Simulation summary

| crystal | space group | system | functional | remark | net μ$_{spin}$ per cell [Bohr magnetons] |
|---|---|---|---|---|---|
| Mg$_{4}$TiSiO$_{8}$ | P3m1, no. 156 | point defect $\mathrm{F_{O}}$ (site 1 of 4), 6.25% F doping | PBEsol | doubtful | 0.960 |